Simulation summary

Compound; Case; Functional; Remark; Result
bare (001) face of silicon in its (2×1) phase; reaction SiH3Cl(g) → SiH2Cl* + H* (dissociative adsorption) at facing atoms of two dimer rows (bare Si and bare Si), 2.36 nm² surface cell; transition-state theory on r2SCAN+rVV10; this method missed its lab check on barriers; "log10(k/s⁻¹) from the adsorbed state at 400 °C 10.7; log10(k/s⁻¹) from the adsorbed state at 600 °C 10.9"
β-ZrF4 (-111) surface; ligand transfer F* + AlCl(CH3)2 → CH3* + AlFCl(CH3), which hands CH3 to a top Zr atom (originally bonded to 6 F), surface unit cell of 1.80 nm²; transition-state theory on r2SCAN+rVV10; "this method missed its lab check on barriers; a higher saddle may lie on the way; a lower path may exist; the barrier may be largely the molecule's release from another site; the products lie above the transition state"; "log10(k/s⁻¹) from the adsorbed state at 150 °C 7.2; log10(k/s⁻¹) from the adsorbed state at 250 °C 8.0; log10(k/s⁻¹) from the adsorbed state at 350 °C 8.5"
α-cristobalite SiO2(101) with a single-silanol density of 4.9 nm⁻²; "reaction Ga-O-H* + GaMe3 → Ga-O-GaMe2* + CH4 (next cycle's ligand exchange; following O-H* + GaMe3 → O-GaMe2* + CH4 and then O-GaMe2* + H2O → O-GaMe(OH)* + CH4 and then O-GaMe(OH)* + H2O → O-Ga(OH)2* + CH4; the grafted Ga is bonded to one O and one OH of the surface), 1.63 nm² surface cell"; transition-state theory on HSE06-D3(BJ)//r2SCAN+rVV10; "r2SCAN+rVV10 missed its lab check on barriers; a higher saddle may lie on the way; a lower path may exist; the starting surface has a lower form"; "log10(k/s⁻¹) from the adsorbed state at 300 °C 4.9; log10(k/s⁻¹) from the adsorbed state at 400 °C 6.2"
Ge(100)-(2×1), with one OH and one H on each dimer, and every OH on the same side of the row; etch step (*Ge)2(*GeH)Ge(OH) + HBr(g) → (*Ge)2GeBr(OH) + *GeH2 (HBr breaking the Ge-Ge dimer bond), at the Ge that starts bonded to O at 1.80, Ge at 2.44, Ge at 2.45 and Ge at 2.51 Å, whose 2.51 Å bond breaks, 1.28 nm² cell; transition-state theory on r2SCAN+rVV10; "this method missed its lab check on barriers; a higher saddle may lie on the way; a proton is already shared or passed in the adsorbed state"; "log10(k/s⁻¹) for barrier crossing from the adsorbed state at 25 °C -11.6; log10(k/s⁻¹) for barrier crossing from the adsorbed state at 250 °C -0.8; log10(k/s⁻¹) for barrier crossing from the adsorbed state at 600 °C 5.0"
non-crystalline Si2N2O with functional groups at areal densities of 1.7 nm⁻² (NH2), 3.4 nm⁻² (OH) and 3.4 nm⁻² (NH); "etch step (*O)Si(OH)3 + H2O(g) + H2O(g) → *OH + H2O(g) + Si(OH)4(g) (H2O breaking the last Si-O back bond, with a second H2O as the proton's relay; once the site has reacted with 2 H2O), initial d(Si-O) = 1.62, 1.62, 1.63, 1.63 Å at the reacting Si, 1.62 Å bond broken, cell area 1.18 nm²"; transition-state theory on RPBE//r2SCAN+rVV10; "r2SCAN+rVV10 missed its lab check on barriers; a higher saddle may lie on the way; its edge-sharing tetrahedra may be unusually reactive; one patch of a glass that a learned potential made; one site of one small amorphous model; the surface is metastable, as it has a lower form"; "log10(k/s⁻¹) for barrier crossing from the adsorbed state at 25 °C -10.7; log10(k/s⁻¹) for barrier crossing from the adsorbed state at 250 °C -1.7; log10(k/s⁻¹) for barrier crossing from the adsorbed state at 600 °C 3.1"
amorphous Si3N4 with 4.3 NH2 and 4.3 NH per nm²; etch step (*N)2(*NH)Si(NH2) + HF(g) → (*N)2(*NH)SiF + NH3(g) (HF replacing NH2), at the Si that starts bonded to N at 1.71, N at 1.71, N at 1.81 and N at 1.85 Å, whose 1.71 Å bond breaks, 1.16 nm² cell; transition-state theory on r2SCAN+rVV10; "this method missed its lab check on barriers; a proton is already shared or passed in the adsorbed state; its edge-sharing tetrahedra may be unusually reactive; one patch of a glass that a learned potential made; one site of one small amorphous model; other bonds change too; the surface is metastable, as it has a lower form"; "log10(k/s⁻¹) for barrier crossing from the adsorbed state at 25 °C -5.5; log10(k/s⁻¹) for barrier crossing from the adsorbed state at 250 °C 2.4; log10(k/s⁻¹) for barrier crossing from the adsorbed state at 600 °C 6.6"
otherwise bare Si0.5Ge0.5(001)-2×1 surface, biaxially strained by −2.0% to match the in-plane lattice of Si; "reaction SiHCl2* → SiHCl* + Cl* (decomposition of an adsorbed fragment; the group's Cl moves to a surface Si atom that is three or more bonds from its site, and its Si atom bonds to a surface Si atom that is two bonds from its site) at the two atoms of one dimer (Si-SiHCl2 and Si-H), surface cell area 2.36 nm²"; transition-state theory on r2SCAN+rVV10; "this method missed its lab check on barriers; a state with two lone dangling bonds may have a lower, spin-polarized form; one random arrangement of the alloy"; "log10[k(400 °C)/s⁻¹] 7.6; log10[k(600 °C)/s⁻¹] 8.7; log10[k(800 °C)/s⁻¹] 9.4; log10[k(1000 °C)/s⁻¹] 9.9"
hydroxylated wurtzite ZnO(0001), OH_br density = 5.6 nm⁻² (br = bridging); "reaction O-In(acac)2* + H2O → O-In(OH)(acac)* + Hacac (co-reactant's ligand exchange; following O-H* + In(acac)3 → O-In(acac)2* + Hacac; the grafted In is bonded to one O and one OH of the surface), surface cell area 1.08 nm²"; transition-state theory on HSE06-D3(BJ)//r2SCAN+rVV10; "r2SCAN+rVV10 missed its lab check on barriers; a lower path may exist; the polar slab has an unscreened field; the products lie above the transition state"; decadic logarithm of the kinetic constant in 1/s for an intermediate crossing the barrier at 400 °C 5.9
otherwise unpassivated GaN(10-10) surface; reaction CH3* + H* → CH4(g) (recombinative desorption) at two bonded surface atoms (B-CH3 and N-H), surface cell area 1.32 nm²; transition-state theory on HSE06-D3(BJ)//r2SCAN+rVV10; r2SCAN+rVV10 missed its lab check on barriers; "log10[k(700 °C)/s⁻¹] 2.9; log10[k(900 °C)/s⁻¹] 4.7; log10[k(1100 °C)/s⁻¹] 6.0"
monoclinic HfO2(-111) bearing 2.3 terminal OH and 2.3 bridging OH per nm² (hydroxylated); reaction O-H* + GaCl3 → O-GaCl2* + HCl (first ligand exchange), 1.31 nm² surface cell; transition-state theory on r2SCAN+rVV10; "this method missed its lab check on barriers; a higher saddle may lie on the way; the products lie above the transition state"; "log10(k/s⁻¹) from the adsorbed state at 100 °C -4.9; log10(k/s⁻¹) from the adsorbed state at 200 °C -1.2; log10(k/s⁻¹) from the adsorbed state at 300 °C 1.1; log10(k/s⁻¹) from the adsorbed state at 400 °C 2.8"
otherwise hydrogen-terminated diamond (110); "reaction PH2* → PH* + H* (decomposition of an adsorbed fragment; the group's H moves to a surface C atom that is bonded to its site) at two bonded surface atoms (C-PH2 and bare C), 1.07 nm² surface cell"; transition-state theory on r2SCAN+rVV10; this method missed its lab check on barriers; "lg(k/s⁻¹) for passage through the transition state at 700 °C 9.4; lg(k/s⁻¹) for passage through the transition state at 900 °C 10.0; lg(k/s⁻¹) for passage through the transition state at 1100 °C 10.5"
bare (0001)-oriented α-Al2O3 substrate; "reaction SiCl3* → SiCl2* + Cl* (further dissociation; following Si2Cl6 → SiCl3* + SiCl3*; the grafted Si is bonded to one O of the surface; SiCl3 = trichlorosilyl), surface cell area 1.37 nm²"; transition-state theory on ωB97M-V//r2SCAN+rVV10; not checked against measurements; "log10 k (s⁻¹) for barrier crossing from the initial state of the path, 100 °C 11.5; log10 k (s⁻¹) for barrier crossing from the initial state of the path, 200 °C 11.8; log10 k (s⁻¹) for barrier crossing from the initial state of the path, 300 °C 12.0; log10 k (s⁻¹) for barrier crossing from the initial state of the path, 400 °C 12.1"
bare monoclinic ZrO2(001); etch step PF3(g) → F (on 2 Zr) + PF2 (on 1 O and 1 Zr), with the surface's Zr-O parted (PF3 breaking its P-F bond), 1.07 nm² cell; transition-state theory on ωB97M-V//r2SCAN+rVV10; "not checked against measurements; the surface is metastable, as it has a lower form"; "log10(k/s⁻¹) from the adsorbed state at 25 °C 11.0; log10(k/s⁻¹) from the adsorbed state at 250 °C 11.5; log10(k/s⁻¹) from the adsorbed state at 600 °C 11.8"
pristine Re(0001) surface; reaction N2H4 → NHNH2* + H* (dissociative adsorption), surface cell area 1.05 nm²; transition-state theory on RPBE//r2SCAN+rVV10; r2SCAN+rVV10 missed its lab check on barriers; "log10(k/s⁻¹) from the adsorbed state at 100 °C 4.4; log10(k/s⁻¹) from the adsorbed state at 200 °C 6.3; log10(k/s⁻¹) from the adsorbed state at 300 °C 7.5; log10(k/s⁻¹) from the adsorbed state at 400 °C 8.4"
Ni(111) with 1.2 I per nm² on its terrace; etch step *Ni + *I → NiI(g) (the Ni is an adatom, and takes I from the terrace), 0.83 nm² cell; transition-state theory on RPBE//r2SCAN+rVV10; "not checked against measurements; the products lie above the transition state"; "lg(k/s⁻¹) for passage over the barrier at 25 °C 10.5; lg(k/s⁻¹) for passage over the barrier at 250 °C 11.4; lg(k/s⁻¹) for passage over the barrier at 600 °C 11.8"
GaN(10-10) slab whose top Ga atoms each carry one NH2 and whose top N atoms each carry one H; "reaction N-Ga(NMe2)2* + NH3 → N-Ga(NH2)(NMe2)* + HNMe2 (co-reactant's ligand exchange; following N-H* + Ga(NMe2)3 → N-Ga(NMe2)2* + HNMe2; the grafted Ga is bonded to one NH and one NH2 of the surface), 0.99 nm² surface cell"; transition-state theory on HSE06-D3(BJ)//r2SCAN+rVV10; "r2SCAN+rVV10 missed its lab check on barriers; a higher saddle may lie on the way; the products lie above the transition state"; "log10(k/s⁻¹) from the adsorbed state at 300 °C 6.0; log10(k/s⁻¹) from the adsorbed state at 400 °C 6.9"
hydroxylated hexagonal La2O3(0001) (10.0 OH nm⁻²); "reaction O-H* + O-ZrCl3* → (O)2ZrCl2* + HCl (later ligand exchange; following O-H* + ZrCl4 → O-ZrCl3* + HCl; the grafted Zr is bonded to one O and two OH of the surface), surface cell area 1.20 nm²"; transition-state theory on r2SCAN+rVV10; "this method missed its lab check on barriers; a lower path may exist; may be largely strain; other bonds change too; the products lie above the transition state"; "log10[k(100 °C)/s⁻¹] -10.6; log10[k(200 °C)/s⁻¹] -5.5; log10[k(300 °C)/s⁻¹] -2.2; log10[k(400 °C)/s⁻¹] 0.2"
anatase TiO2(001) surface hydroxylated with 4.7 singly coordinated (terminal) OH per nm²; "reaction O-Ti(NMe2)3* + O3 → O-Ti(NMe2)2(NMeCH2-OOOH)* (oxidant's insertion; following O-H* + Ti(NMe2)4 → O-Ti(NMe2)3* + HNMe2; the grafted Ti is bonded to one O of the surface), surface cell area 1.28 nm²"; transition-state theory on HSE06-D3(BJ)//r2SCAN+rVV10; "not checked against measurements; an electron probably moves on adsorption; one determinant describes ozone poorly; the starting surface has a lower form; the surface has already gained unpaired spins"; "log10(k/s⁻¹) from the adsorbed state at 100 °C 7.2; log10(k/s⁻¹) from the adsorbed state at 200 °C 8.4; log10(k/s⁻¹) from the adsorbed state at 300 °C 9.2; log10(k/s⁻¹) from the adsorbed state at 400 °C 9.8"
pristine W(110) surface; reaction NH3 → NH2* + H* (dissociative adsorption), surface cell area 1.13 nm²; transition-state theory on RPBE//r2SCAN+rVV10; r2SCAN+rVV10 missed its lab check on barriers; "log10(k/s⁻¹) from the adsorbed state at 100 °C 0.8; log10(k/s⁻¹) from the adsorbed state at 200 °C 3.1; log10(k/s⁻¹) from the adsorbed state at 300 °C 4.7; log10(k/s⁻¹) from the adsorbed state at 400 °C 5.8"
amorphous InGaZnO4 with a surface OH density of 6.9 nm⁻²; reaction O-H* + HfCp(NMe2)3 → O-Hf(C5H5)(NMe2)2* + HNMe2 (first ligand exchange), 1.16 nm² surface cell; transition-state theory on rev-vdW-DF2//r2SCAN+rVV10; "r2SCAN+rVV10 missed its lab check on barriers; a barrierless path may exist; a higher saddle may lie on the way; one patch of a glass that a learned potential made"; "log10(k/s⁻¹) from the adsorbed state at 100 °C -3.8; log10(k/s⁻¹) from the adsorbed state at 200 °C -0.6; log10(k/s⁻¹) from the adsorbed state at 300 °C 1.4; log10(k/s⁻¹) from the adsorbed state at 400 °C 2.8"
otherwise unpassivated InP(110) surface; "reaction AsH2* → AsH* + H* (decomposition of an adsorbed fragment; the group's H moves to a surface P atom that is three or more bonds from its site) at two bonded surface atoms (In-AsH2 and P-H), surface cell area 1.47 nm²"; transition-state theory on rev-vdW-DF2//r2SCAN+rVV10; r2SCAN+rVV10 missed its lab check on barriers; "log10[k(400 °C)/s⁻¹] 4.3; log10[k(550 °C)/s⁻¹] 5.7; log10[k(700 °C)/s⁻¹] 6.7"